Within DFT-PBEsol, cubic barium metaplumbate is found to have a calculated energy band gap of 0.0 eV.
Within DFT-PBE, half-Heusler YNiBi (+1.5% biaxial strain in the (001) plane) is found to have a volume of 23 Å^3/atom.
InSn (space group Pm-3m) was studied in SevenNet-0 (machine-learned potential), where its heat of formation equals 0.0 eV atom⁻¹.
NaCl-type potassium bromide (at 4 GPa) was studied in hybrid DFT (HSE06), where its calculated energy band gap equals 6.0 eV. Experimentally, KBr (rock salt, Fm-3m) at ambient pressure has a band gap of 7.4 eV (mostly low-temperature values).
Within RPBE, PtNiGe2 (space group Pmc21) (remark: doubtful: it includes the strain energy of another functional's geometry) is found to have a heat of formation of -0.2 eV atom⁻¹.
Within DFT-PBEsol, CaLiBi (space group P4/nmm) is found to have a mass per unit volume of 5.497 g cm⁻³, an avg. NN distance rNN of 2.997 Å, a lattice parameter a of 4.562 Å, a lattice parameter c of 7.430 Å and a mean distance d_avg of the 9 nearest atoms from the Ca site of 3.309 Å.
Within DFT-PBEsol, Sc2GaAlO6 (space group R3) (-1.5% biaxial strain in the (0001) plane) is found to have a calculated minimum direct band gap of 4.509 eV.
A sheet of InSe (+4.8% biaxial strain in its plane) was studied in hybrid DFT (HSE06), where its electron affinity equals 4.9 eV.